When an isolated pair of neutral Na and Pt atoms (lowest electronic state found, relative to the separate atoms) is calculated with scalar-relativistic MP2 (remark: not checked against measurements; lacks spin-orbit coupling, which matters here), the interaction energy (0.9 Å apart) is 158.8 eV, the interaction energy (1 Å apart) is 99.78 eV, the interaction energy (1.1 Å apart) is 62.93 eV, the interaction energy (1.2 Å apart) is 39.87 eV, the interaction energy (1.3 Å apart) is 24.77 eV and the interaction energy (1.4 Å apart) is 15.26 eV.
When the aqueous cleavage of the Si-Si bond of Si(OH)-Si at a corner of a ten-atom cage cut from silicon and capped with H, as on a (111) face (a cluster model of silicon) by water (in neat water with 3 additional explicit waters, associative route) is calculated with r2SCAN-D4/SMD//B3LYP-D4 (remark: this method missed its lab check; in ωB97M-V/SMD it lies below a neighboring minimum, so is no barrier from that side; the vibrations don't confirm a saddle), the Gibbs energy of the second transition state relative to the separated reactants (Si-Si breaks, 25 °C) is 96.9 kJ/mol.
We ran r2SCAN+rVV10 on polar orthorhombic ZrO2 (Pca21) with clustered Ge dopants on 12.5% of the cation sites (unstrained Zr28Ge4O64 supercell) and found that its volume per cation site is 33.52 Å³ and its mean polar displacement of the anions from their fluorite sites is 0.200 Å.
When the reaction Mo(acac)3(g) + 18 N2O(g) → Mo(s) + 9 CO2(g) + 6 CO(g) + 21/2 H2(g) + 18 N2(g) (acac: acetylacetonate) is calculated with optB88-vdW//rev-vdW-DF2 (remark: this method missed its lab check, putting depositions too far uphill), the electronic reaction energy is -31.66 eV, the reaction free energy with each gas at 1 bar (200 °C) is -51.35 eV, the reaction free energy with each gas at 1 bar (300 °C) is -54.78 eV and the reaction free energy with each gas at 1 bar (400 °C) is -58.25 eV.
We ran harmonic transition-state theory on rev-vdW-DF2 on SiI3OCH3* dissociation to CH3O* + SiI3* on TaSi2(10-12)-Si (remark: this method missed its lab check on barriers; the path may rise further; only an estimate, as no saddle converged; further bonds break past the saddle) and found that its log10 of the forward rate constant in s⁻¹ (200 °C) is 8.4, its log10 of the forward rate constant in s⁻¹ (300 °C) is 9.0, its log10 of the forward rate constant in s⁻¹ (400 °C) is 9.4, its log10 of the backward rate constant in s⁻¹ (300 °C, per site at unit coverages) is -2.4 and its log10 of the reaction probability per collision from the gas (300 °C) is -3.4.
We ran transition-state theory on ωB97M-V//r2SCAN+rVV10 on the reaction O-H* + Ru(EtCp)(NC4H4) → O-Ru(EtCp)* + pyrrole (Ru(EtCp)(NC4H4) = (ethylcyclopentadienyl)(pyrrolyl)ruthenium) on OH- and NH-terminated β-Si3N4(0001) (6.0 OH/nm², 6.0 NH/nm²) (supercell area 1.50 nm², p_gas = 10 Pa) (remark: r2SCAN+rVV10 missed its lab check on sticking probabilities; the slab has a lower form) and found that its Arrhenius activation energy of the reaction from the adsorbed state (250 °C) is 1.33 eV, its log10 of the rate constant of the reaction from the adsorbed state in s⁻¹ (250 °C) is 0.4, its log10 of the reverse rate constant in s⁻¹ (250 °C) is 9.1 and its log10 of the reaction probability per collision (250 °C) is -10.0.
When the gas-phase dissociative ionization e⁻ + SiMeBr → SiBr⁺ + CH3 + 2 e⁻ is calculated with r2SCAN-D4//ωB97X-D3(BJ) (remark: not checked against measurements), the thermochemical threshold energy at 0 K is 10.27 eV.
When the coherent twin boundary through the cations on (111) in TaC (Fm-3m) is calculated with r²SCAN (remark: not checked against measurements), the fault energy is 214 mJ/m².